Calculated properties

With r²SCAN ΔSCF on r²SCAN+rVV10 geometries, we obtain for a surface Zr atom (bonded to 3 O and 4 F; 2.3 Å below the surface's top heavy atom; one of 3 alike) of fluorinated m-ZrO2(-111) at a coverage of 18.0 F atoms nm⁻² (remark: its lab check passed, but had no case like this; the surface is metastable, as it has a lower form; less sure for a transition metal in a compound) a core-level Zr 3d5/2 binding-energy shift (relative to the substrate's own line) of 0.88 eV, an initial-state part of the Zr 3d5/2 shift (relative to the substrate's own line) of 0.53 eV and a final-state (screening) part of the Zr 3d5/2 shift (relative to the substrate's own line) of 0.35 eV.